Simulation summary

crystal	system	functional	remark	result
the reaction SiCl3N(C(CH3)(NCH(CH3)2))(CH(CH3)2)* → SiCl2N(C(CH3)(NCH(CH3)2))(CH(CH3)2)* + Cl* on Si-terminated NiSi2(111)	-	harmonic transition-state theory on rev-vdW-DF2	this method missed its lab check on barriers; a lower, chelated state may have been missed; the saddle is mainly another motion than the bond's breaking	log10 of the forward rate constant in s⁻¹ (200 °C) 4.2; log10 of the forward rate constant in s⁻¹ (300 °C) 5.4; log10 of the forward rate constant in s⁻¹ (400 °C) 6.3
reaction Hacac* → acac* + H* on Co/Si-terminated CoSi(100)	Hacac: acetylacetone (enol), acac: acetylacetonate	harmonic transition-state theory on optB88-vdW//rev-vdW-DF2	the same calculation in rev-vdW-DF2 missed its lab check on barriers	log10 of the forward rate constant in s⁻¹ (200 °C) 8.0; log10 of the forward rate constant in s⁻¹ (300 °C) 8.9; log10 of the forward rate constant in s⁻¹ (400 °C) 9.6; log10 of the backward rate constant in s⁻¹ (300 °C, per site at unit coverages) 5.2; log10 of the reaction probability per collision from the gas (300 °C) 0.0
CHOH* → CH* + OH* on Al-terminated θ-CuAl2(001)	-	harmonic transition-state theory on rev-vdW-DF2	this method missed its lab check on barriers	log10 of the forward rate constant in s⁻¹ (200 °C) 10.4; log10 of the forward rate constant in s⁻¹ (300 °C) 10.9; log10 of the forward rate constant in s⁻¹ (400 °C) 11.3; log10 of the backward rate constant in s⁻¹ (300 °C, per site at unit coverages) -4.4
MoO2Cl2(a) + H(a) → MoO2Cl(a) + HCl(a) on tetragonal MoSi2(112) (Si-terminated)	-	harmonic transition-state theory on rev-vdW-DF2	this method missed its lab check on barriers; a lower path, on which other bonds change too, may exist; only an estimate, as no saddle converged	log10 of the forward rate constant in s⁻¹ (200 °C, per site at unit coverages) -8.9; log10 of the forward rate constant in s⁻¹ (300 °C, per site at unit coverages) -5.0; log10 of the forward rate constant in s⁻¹ (400 °C, per site at unit coverages) -2.2
decomposition of chemisorbed or physisorbed Hf(NH3)Br4 to surface-bound Hf(NH3)Br3 and Br on Hf/N-terminated HfN(100)	-	harmonic transition-state theory on rev-vdW-DF2	this method missed its lab check on barriers; the program warned about an electronic state	log10 of the forward rate constant in s⁻¹ (200 °C) 4.9; log10 of the forward rate constant in s⁻¹ (300 °C) 6.3; log10 of the forward rate constant in s⁻¹ (400 °C) 7.3; log10 of the backward rate constant in s⁻¹ (300 °C, per site at unit coverages) 10.7
the reaction Ta(NH2)Cl3* + H* → Ta(NH2)Cl2* + HCl* on N-terminated ε-TaN(10-11)	-	harmonic transition-state theory on rev-vdW-DF2	this method missed its lab check on barriers; the saddle is mainly another motion than the bond's breaking; a reactant or product has no intact minimum	log10 of the forward rate constant in s⁻¹ (200 °C, per site at unit coverages) -19.7; log10 of the forward rate constant in s⁻¹ (300 °C, per site at unit coverages) -14.1; log10 of the forward rate constant in s⁻¹ (400 °C, per site at unit coverages) -10.0
the reaction Ti(CH3CH(CH3)O)3* → Ti(CH3CH(CH3)O)2* + CH3CH(CH3)O* on Si-terminated C49-TiSi2(021) (axes a < c < b)	-	harmonic transition-state theory on rev-vdW-DF2	this method missed its lab check on barriers	log10 of the forward rate constant in s⁻¹ (200 °C) 7.7; log10 of the forward rate constant in s⁻¹ (300 °C) 8.5; log10 of the forward rate constant in s⁻¹ (400 °C) 9.2
CCHCH2CCCH2CH2CHO* dissociation to CCHCH2CCCH2CH2CO* + H* at the (0001) surface of ruthenium	-	harmonic transition-state theory on r2SCAN+rVV10//rev-vdW-DF2	the same calculation in rev-vdW-DF2 missed its lab check on barriers	log10 of the forward rate constant in s⁻¹ (200 °C) 12.5; log10 of the forward rate constant in s⁻¹ (300 °C) 12.7; log10 of the forward rate constant in s⁻¹ (400 °C) 12.9; log10 of the backward rate constant in s⁻¹ (300 °C, per site at unit coverages) 6.7
the reaction TiF4* + H* → TiF3* + HF* on N/Ti-terminated TiN(100)	-	harmonic transition-state theory on RPBE//rev-vdW-DF2	freeing the products takes more than this barrier; a reactant or product has no intact minimum	log10 of the forward rate constant in s⁻¹ (200 °C, per site at unit coverages) -8.1; log10 of the forward rate constant in s⁻¹ (300 °C, per site at unit coverages) -4.3; log10 of the forward rate constant in s⁻¹ (400 °C, per site at unit coverages) -1.7
Mo(CO)6* → Mo(CO)5* + CO* on Mo(110) precovered with 11.4 H atoms/nm²	cell cross-section 1.75 nm^2	harmonic transition-state theory on r2SCAN+rVV10//rev-vdW-DF2	the same calculation in rev-vdW-DF2 missed its lab check on clean surfaces' barriers; may be too fast, as any rise to the separated fragments isn't counted	log10 of the forward rate constant in s⁻¹ (200 °C) 13.0; log10 of the forward rate constant in s⁻¹ (300 °C) 13.1; log10 of the forward rate constant in s⁻¹ (400 °C) 13.1; log10 of the reaction probability per collision from the gas (300 °C, if the layer doesn't block it) 0.0
surface reaction CH3N(C)CH2CNCH(ads) + O(ads) → CH3N(C)CH2CNC(ads) + OH(ads) on Ni(111)	-	harmonic transition-state theory on optB88-vdW//rev-vdW-DF2	the same calculation in rev-vdW-DF2 missed its lab check on barriers	log10 of the forward rate constant in s⁻¹ (200 °C, per site at unit coverages) 0.6; log10 of the forward rate constant in s⁻¹ (300 °C, per site at unit coverages) 2.8; log10 of the forward rate constant in s⁻¹ (400 °C, per site at unit coverages) 4.4; log10 of the backward rate constant in s⁻¹ (300 °C, per site at unit coverages) 2.8
Al(CH3)3Br(ads) → Al(CH3)2Br(ads) + CH3(ads) on mixed-terminated (Al/Sc) Al3Sc(111)	-	harmonic transition-state theory on optB88-vdW//rev-vdW-DF2	the same calculation in rev-vdW-DF2 missed its lab check on barriers; an adsorbate has partly split; an earlier saddle may be higher	log10 of the forward rate constant in s⁻¹ (200 °C) 8.2; log10 of the forward rate constant in s⁻¹ (300 °C) 8.8; log10 of the forward rate constant in s⁻¹ (400 °C) 9.3
reaction NH3* + F* → NH2* + HF* on Si-terminated NbSi2(10-12)	-	harmonic transition-state theory on r2SCAN+rVV10//rev-vdW-DF2	the same calculation in rev-vdW-DF2 missed its lab check on barriers	log10 of the forward rate constant in s⁻¹ (200 °C, per site at unit coverages) 0.3; log10 of the forward rate constant in s⁻¹ (300 °C, per site at unit coverages) 2.4; log10 of the forward rate constant in s⁻¹ (400 °C, per site at unit coverages) 4.0; log10 of the backward rate constant in s⁻¹ (300 °C, per site at unit coverages) 7.3
*TiCl4 + *AlCl3 → *AlCl4 + *TiCl3 on Al-terminated Al3Ti(110)	-	harmonic transition-state theory on optB88-vdW//rev-vdW-DF2	the same calculation in rev-vdW-DF2 missed its lab check on barriers; the program warned about an electronic state; close to its periodic image, so may depend on the cell's size; only an estimate, as no saddle converged	log10 of the forward rate constant in s⁻¹ (200 °C, per site at unit coverages) -0.3; log10 of the forward rate constant in s⁻¹ (300 °C, per site at unit coverages) 2.1; log10 of the forward rate constant in s⁻¹ (400 °C, per site at unit coverages) 3.7; log10 of the backward rate constant in s⁻¹ (300 °C, per site at unit coverages) 8.0
the reaction SiHI2* → SiHI* + I* on Si-terminated tetragonal WSi2(112)	-	harmonic transition-state theory on r2SCAN+rVV10//rev-vdW-DF2	the same calculation in rev-vdW-DF2 missed its lab check on barriers; the path may rise further; only an estimate, as no saddle converged	log10 of the forward rate constant in s⁻¹ (200 °C) 7.5; log10 of the forward rate constant in s⁻¹ (300 °C) 8.3; log10 of the forward rate constant in s⁻¹ (400 °C) 8.9; log10 of the backward rate constant in s⁻¹ (300 °C, per site at unit coverages) 2.6
reaction Al(N(CH3)2)(dmap)* → Al(N(CH3)2)* + dmap* on Al/Ni-terminated NiAl(110)	dmap: 1-dimethylamino-2-propoxide	harmonic transition-state theory on optB88-vdW//rev-vdW-DF2	the same calculation in rev-vdW-DF2 missed its lab check on barriers; a much lower path may exist; DFT didn't follow the whole path	log10 of the forward rate constant in s⁻¹ (200 °C) -4.1; log10 of the forward rate constant in s⁻¹ (300 °C) -0.9; log10 of the forward rate constant in s⁻¹ (400 °C) 1.4; log10 of the backward rate constant in s⁻¹ (300 °C, per site at unit coverages) 7.2
the reaction SiH2F2* → SiHF2* + H* on Si-terminated CoSi2(111)	-	harmonic transition-state theory on optB88-vdW//rev-vdW-DF2	the same calculation in rev-vdW-DF2 missed its lab check on barriers; the saddle is mainly another motion than the bond's breaking	log10 of the forward rate constant in s⁻¹ (200 °C) 7.6; log10 of the forward rate constant in s⁻¹ (300 °C) 8.3; log10 of the forward rate constant in s⁻¹ (400 °C) 8.9; log10 of the backward rate constant in s⁻¹ (300 °C, per site at unit coverages) 2.1; log10 of the reaction probability per collision from the gas (300 °C) -4.6
the reaction CHC* → C2* + H* on Si-terminated MnP-type RhSi(011) (axes b < a < c)	-	harmonic transition-state theory on RPBE//rev-vdW-DF2	-	log10 of the forward rate constant in s⁻¹ (200 °C) -5.4; log10 of the forward rate constant in s⁻¹ (300 °C) -2.1; log10 of the forward rate constant in s⁻¹ (400 °C) 0.2; log10 of the backward rate constant in s⁻¹ (300 °C, per site at unit coverages) 4.2
the reaction CH3C(O)CHCCHCH* + O* → CH3C(O)CHCCHC* + OH* on Ir(111)	-	harmonic transition-state theory on r2SCAN+rVV10//rev-vdW-DF2	the same calculation in rev-vdW-DF2 missed its lab check on barriers	log10 of the forward rate constant in s⁻¹ (200 °C, per site at unit coverages) 0.0; log10 of the forward rate constant in s⁻¹ (300 °C, per site at unit coverages) 2.3; log10 of the forward rate constant in s⁻¹ (400 °C, per site at unit coverages) 3.9; log10 of the backward rate constant in s⁻¹ (300 °C, per site at unit coverages) 4.7
CH3N(CH)CH2CN(CH)CH3(ads) → CH3N(CH)CCH2(ads) + CH3NCH(ads) on mixed-terminated (Al/Co) CoAl(110)	-	harmonic transition-state theory on rev-vdW-DF2	this method missed its lab check on barriers	log10 of the forward rate constant in s⁻¹ (200 °C) 8.1; log10 of the forward rate constant in s⁻¹ (300 °C) 9.0; log10 of the forward rate constant in s⁻¹ (400 °C) 9.6; log10 of the backward rate constant in s⁻¹ (300 °C, per site at unit coverages) -1.2
surface reaction Ta(CH3CH(CH2)CH3)F4(ads) → Ta(CH3C(CH2)CH3)F4(ads) + H(ads) on Al-terminated Al3Ta(110)	-	harmonic transition-state theory on RPBE//rev-vdW-DF2	the barrier may be too low, as DFT didn't follow the whole path	log10 of the forward rate constant in s⁻¹ (200 °C) 7.4; log10 of the forward rate constant in s⁻¹ (300 °C) 8.4; log10 of the forward rate constant in s⁻¹ (400 °C) 9.1; log10 of the backward rate constant in s⁻¹ (300 °C, per site at unit coverages) 11.5
dissociation of adsorbed cyclo[CH2CH2CH2CH2CHCH] into cyclo[CH2CH2CH2CHCHCH]* and H* on W(110)	-	harmonic transition-state theory on optB88-vdW//rev-vdW-DF2	the same calculation in rev-vdW-DF2 missed its lab check on barriers	log10 of the forward rate constant in s⁻¹ (200 °C) 11.4; log10 of the forward rate constant in s⁻¹ (300 °C) 11.6; log10 of the forward rate constant in s⁻¹ (400 °C) 11.8; log10 of the backward rate constant in s⁻¹ (300 °C, per site at unit coverages) 6.9; log10 of the reaction probability per collision from the gas (300 °C) 0.0
reaction SiCH3* + H* → CH4* + Si* on Si-terminated TiSi(210) (axes b < c < a)	-	harmonic transition-state theory on r2SCAN+rVV10//rev-vdW-DF2	the same calculation in rev-vdW-DF2 missed its lab check on barriers; a lower path, on which other bonds change too, may exist	log10 of the forward rate constant in s⁻¹ (200 °C, per site at unit coverages) -8.5; log10 of the forward rate constant in s⁻¹ (300 °C, per site at unit coverages) -4.5; log10 of the forward rate constant in s⁻¹ (400 °C, per site at unit coverages) -1.7; log10 of the backward rate constant in s⁻¹ (300 °C, per site at unit coverages) -6.9
reaction Mo((CH3)3CNH)N* → Mo((CH3)3CN)N* + H* on Mo/N-terminated β-Mo2N(001)	-	harmonic transition-state theory on optB88-vdW//rev-vdW-DF2	the same calculation in rev-vdW-DF2 missed its lab check on barriers	log10 of the forward rate constant in s⁻¹ (200 °C) 3.2; log10 of the forward rate constant in s⁻¹ (300 °C) 5.0; log10 of the forward rate constant in s⁻¹ (400 °C) 6.2